DFT results

Within PBEsol, orthorhombic MoP₂ (space group Cmc2₁) (remark: without LO-TO splitting) is found to have a highest phonon wavenumber at q = 0 (without LO–TO splitting) of 530 cm^-1.
monoclinic SrPbZnO₂ICl (space group Cm) was studied in PBEsol, where its vt (polycrystal) equals 1.653 km/s and its Debye temperature (elastic) equals 193.4 K.
Within LDA, ScPtBi (space group F-43m) is found to have a longitudinal wave speed cL in a polycrystal of 3.997 km/s, a vt (polycrystal) of 2.064 km/s and a Debye temperature (elastic) of 246.8 K.
rhombohedral NaFeS₃ (space group R3̄) (-2% biaxial strain parallel to (0001)) was studied in r2SCAN (remark: without LO-TO splitting), where its highest phonon wavenumber at q = 0 (without LO–TO splitting) equals 444 cm^-1.
orthorhombic Hf₃NbNi₂ (space group Fmm2) was studied in PBEsol, where its enthalpy of formation equals -0.3 eV/atom.
orthorhombic Pd₃Pt₃Cu₂ (space group Immm) was studied in PET-OMat-S (machine-learned potential), where its enthalpy of formation equals -0.1 eV/atom.
Within PBEsol, rhombohedral NaLaTe₂ (space group R3̄m) is found to have an incompressibility of 29 GPa.
La6InAgZn4 (space group I4/mmm) (+2.4% uniaxial strain along [001]) was studied in HSE06, where its calculated band-gap energy equals 0.0 eV.
Within PBEsol, MgHf2Au3 (space group P4/mmm) (at 7.5 GPa) (remark: without LO-TO splitting) is found to have a highest phonon wavenumber at q = 0 (without LO–TO splitting) of 273 cm^-1.
trigonal SnTiS₂Se₂ (space group P3m1) was studied in LDA, where its atomic volume equals 21 Å3/atom.
Within HSE12s, orthorhombic NiCdGa (space group Amm2) (remark: doubtful: the k-mesh, or the interpolation on it, may be too coarse) is found to have a DOS near EF (about ±0.2 eV) of 0.303 states/eV per atom.
Within HSE06, B2 NiAl (space group Pm3̄m) is found to have a DOS near EF (about ±0.2 eV) of 0.278 states/eV per atom and an average vF of 10.98 10⁵ m/s.